Computed values

P on Si's site near the interface of SiO2 on Si(001) (model 3), d = 1.5 Å from interface 2 into a-SiO₂, local coordination 4 × O by HSE06 (remark: one site in one model; one charge is only metastable; includes a wider rearrangement of the stack; this method missed its lab check; includes rebonding) → vertical charge transition level above the Si VBM (charge 0 → +1) 0.23 eV, E_relax after vertical transition (0 → +1) 1.30 eV, 1D configuration coordinate offset ΔQ, charge states +1/0 14.7 amu^½ Å